SrSiF6 (strontium hexafluorosilicate) (R-3) by an estimate of Eu²⁺'s light (r2SCAN+U ΔSCF and a learned potential's force constants) => estimated FWHM of the Eu²⁺ emission band at 300 K 140 meV
ILuS (Pmmn), (001)-oriented surface by r2SCAN+rVV10 => VBM depth below vacuum 6.7 eV
Pd(IO3)2 (P-1) by r2SCAN => density 5.17 g/cm^3, signed distance to the hull of all other phases (positive above) 35 meV per atom, cohesive energy (E_coh) 2.90 eV atom⁻¹
Lu2Co2I (P-6m2) by r2SCAN => average volume per atom 22 A^3/atom
Ge7Rh3 (Im-3m) by r2SCAN => average volume per atom 16 A^3/atom
Ba2MgO6Te (Fm-3m) by r2SCAN => formation energy -2.5 eV atom⁻¹
Cu2WSe4 (I-42m) by vdW-DF-cx => average volume per atom 23 A^3/atom
Ge4O12ThZn2 (C2/m) by r2SCAN => formation energy -2.2 eV atom⁻¹
KH3F4 (R-3c) by r2SCAN+rVV10 => magnetic moment 0.0 μB per atom
Ca in GaN by HSE06 with charge correction, and PBE+U band edges corrected to HSE06 => trap level above the valence band edge 0.7642 eV
F12Pb2Sr3Tl2 (Cm) by r2SCAN => average volume per atom 18 A^3/atom
CIn2NbV (R3m) by r2SCAN => density 7.71 g/cm^3, signed distance to the hull of all other phases (positive above) 29 meV per atom, cohesive energy (E_coh) 5.06 eV atom⁻¹, electronic DOS g(EF) 0.46 per eV per atom
AcNi (Cmcm) by r2SCAN => average volume per atom 26 A^3/atom
ZIF(Zn) with Br at ligand site 2 and H at sites 4 and 5 by PBE-D3 => bulk modulus under hydrostatic strain 9.06 GPa, DC dielectric constant 2.17, largest cavity diameter 10.5 Å
CaO4Tl2 (Fd-3m) by r2SCAN => formation energy -1.5 eV atom⁻¹
Ga2La2MgO7 (P-421m), ion: Mn2+ by r2SCAN+U, scaled to measurement => r2SCAN+U-derived photon energy of Mn(II) emission 2.23 eV
TaOCl2 (tantalum oxide dichloride) (C2/m), (010)-oriented surface, atoms: as cut by r2SCAN+rVV10 => VBM depth below vacuum (semi-local functional) 5.26 eV, E_vac − E_CBM (semilocal DFT) 4.12 eV
GePbS2 (P21) by HSE06 => computed direct gap Eg^dir 1.63 eV
BaIn2O4 (Pnma) by DD-r2SCANH with spin-orbit coupling => difference between the lowest direct and fundamental band gaps (E_dir − Eg) in DD-r2SCANH 0.13 eV
Ba2BiInO6 (R-3) by r2SCAN => magnetic moment 0.0 μB per atom
BaS4Zr2 (I4/mmm) by r2SCAN+rVV10 => magnetic moment 0.0 μB per atom
Ca3PdSi (C2/m) by r2SCAN => average volume per atom 27 A^3/atom
I2Pm2Sn (R-3m) by optB86b-vdW => interlayer sliding barrier 1.47 meV/Å²
NRhSbTh (P4/nmm), (001)-oriented surface by RPBE (remark: on the Th side of (001), nearest to N and Th) => Ea(N2(g) dissociative adsorption, RPBE) 2.76 eV, RPBE activation energy for N2* dissociation 3.02 eV, N2 dissociation TS energy (RPBE) 2.76 eV, dissociative chemisorption energy of N2 with fragments on neighbouring sites at the RPBE level 1.77 eV
AsCoMg (Pnma) by PBEsol (remark: the magnetic order is undecided) => maximum magnetic moment on an individual atom 0.11 μB, Js 0.00 T, abs((N_↑ − N_↓)/(N_↑ + N_↓)) at EF 0.0 %, min(E_non-FM) − EFM 0.0 meV per magnetic atom
BaPd2P2 (P4/mmm), (001) surface, another cut by r2SCAN => surface energy 0.9 J/m2
SrIF (strontium fluoroiodide) (R-3m) by r2SCAN => ε_elec from r2SCAN 2.96
Ce4H7N7 (Cm) by r2SCAN+rVV10 => average volume per atom 11 A^3/atom
Mo3S6I2 (P-62m) by r2SCAN+D4 => magnetic moment 0.0 μB per atom
NaRh2ZnSb (I4/mmm) by r2SCAN+rVV10 => magnetic moment 0.0 μB per atom
SnTh2 (I4/mcm), (112)-oriented surface by PBE => work function 3.3 eV
GeMg2Rh3 (P-3m1) by PBEsol => average volume per atom 14 A^3/atom